Calculated properties

Formula  System  Method  Remark  Result
bare TiN(100) slab  reaction [C2H3O2]* + MoCp2H2 → H* + [C2H3O2]MoH(C5H5)2* (MoCp2H2 = bis(cyclopentadienyl)dihydridomolybdenum) at a full inhibitor layer of acetic acid (bound by AcOH → C2H3O2* + ½ H2; 5.6 per nm²), 1.78 nm² of surface per supercell  r²SCAN+rVV10  an unconfirmed saddle  reacting Mo···O separation at the transition state 2.66 Å; reacting H···Ti separation at the transition state 2.12 Å; reacting Mo···H separation at the transition state 2.47 Å; reacting O···Ti separation at the transition state 4.17 Å
solid Zr(C7H7)(C5H4Me) (C7H7 has SMILES C1=CC=C[CH-]C=C1)  molecular solid crystallizing in P21/c, primitive cell containing 4 formula units  r²SCAN+rVV10//rev-vdW-DF2  the same calculation in rev-vdW-DF2 missed its lab check on differences between like compounds  static sublimation energy without vibrational contributions 111.8 kJ mol⁻¹; ΔH_sub(298 K) 106.1 kJ mol⁻¹
free-standing (011) slab of monoclinic (P21/c) HfO2 with 8 cation layers  1 O replaced by 2 Cl apiece on each surface per 37 Å² cell  PBEsol on r²SCAN+rVV10 geometries  not checked against measurements  E_surf (mean of both faces, relative to the crystal and free HCl and H2O at 0 K) 0.52 J m⁻²; relative energy (references: monoclinic P21/c bulk, free HCl and free H2O, 0 K) 151.9 meV per cation; surface reaction energy for HCl on the bare film, per O swapped for 2 Cl with H2O eliminated (negative if downhill) -2.587 eV; unsigned vacuum potential jump ΔV_vac between opposite faces 0.00 eV
cyclo-CH(SiCl3)CHCHCHCH/CoSi2(110) (Co/Si termination)  -  r²SCAN+rVV10//rev-vdW-DF2  the same calculation in rev-vdW-DF2 missed its lab check on binding energies  adsorption Gibbs free energy ΔG_ads(T, p) at T = 200 °C and p = 10 Pa, harmonic approximation -0.27 eV; adsorption Gibbs free energy ΔG_ads(T, p) at T = 300 °C and p = 10 Pa, harmonic approximation 0.05 eV; adsorption Gibbs free energy ΔG_ads(T, p) at T = 400 °C and p = 10 Pa, harmonic approximation 0.37 eV
bare TiSi2 (C54) (001)  tetraisopropoxohafnium adsorbed, supercell area 1.57 nm², p_gas = 10 Pa  transition-state theory on optB88-vdW//r²SCAN+rVV10  not checked against measurements; includes a rearrangement of the surface; the slab has a lower form  log10 θeq of the intact molecule at 250 °C, neglecting reactions 0.0
gas-phase reaction La(OMe)3 + NH3 → La(NH2)(OMe)2 + MeOH  -  ωB97M-V//PBE0-D3(BJ)  not checked against measurements  enthalpy change of the reaction at 298 K 85.6 kJ mol⁻¹; ΔG (298 K, 1 bar) 82 kJ mol⁻¹; ΔG (500 K, 1 bar) 77 kJ mol⁻¹; ΔG (700 K, 1 bar) 72 kJ mol⁻¹
diamond (C)  Ru_C, minimum-energy configuration at every charge state  DD-r²SCAN  -  (0/-1) charge transition level above the VBM 5.09 eV; d(ET − EV)/dp, 0/-1 level 4 meV/GPa; pressure coefficient of the (0/-1) transition level relative to the conduction band, as depth below the CBM 1 meV/GPa
acetic acid adsorbed on α-cristobalite SiO2(101) with 4.9 Si-CH3 per nm²  non-dissociative adsorption, θ = 0.61 nm⁻²  CCSD(T)-corrected RPA+rSE//r²SCAN+rVV10  not checked against measurements  adsorption energy E_ads (negative = exothermic) -0.45 eV
amorphous-phase In2O3  O atom (of a hydroxyl; neighbours In at 2.24 Å (which has 6 O), In at 2.27 Å (6 O); H at 0.985 Å; 0.99 Å from the defect) at interstitial H (charge -1; as a hydroxyl; nearest metals In at 2.6 Å, In at 2.7 Å, In at 3.0 Å, In at 3.1 Å and In at 3.2 Å)  r²SCAN  such values missed their lab check; a learned potential made the glass; it may ionize in a larger cell; metals trap two of the electrons, and in HSE06 such forms are almost never as stable as charge +1; includes a lasting rearrangement of the glass  C_Q(¹⁷O) -5.24 MHz; asymmetry parameter of the nuclear quadrupole interaction 0.53
adsorbed Si2H6 on Mo(321)  -  RPBE//rev-vdW-DF2  the same calculation in rev-vdW-DF2 missed its lab check; some starts fell apart, so it may be short-lived  E_ads (negative if bound) -1.87 eV; formation energy referenced to gas-phase SiH4 and H2 -1.75 eV
the transition state of the gas-phase oxidative addition Ru(tmm)(CO)2 + NH3 → RuH(NH2)(tmm)(CO)2  singlet path; tmm: trimethylenemethane  ωB97X-D3(BJ)  -  interatomic distance R(N-H) of the cleaving bond 1.84 Å; N–H Mayer BO (bond being broken) 0.22; length of the forming Ru–N bond 2.15 Å; Mayer's bond order for the nascent ruthenium-nitrogen bond 0.71; length of the forming Ru–H bond 1.59 Å; Mayer's bond order for the nascent ruthenium-hydrogen bond 0.62
gas-phase reaction TiF2(OH)2 → TiF(OH)2 + F  -  a collision-limit estimate on CCSD(T)//PBE0-D3(BJ)  not checked against measurements  upper bound on log10(k∞/s⁻¹) at 200 °C -44.3; upper bound on log10(k∞/s⁻¹) at 300 °C -33.6; upper bound on log10(k∞/s⁻¹) at 400 °C -26.2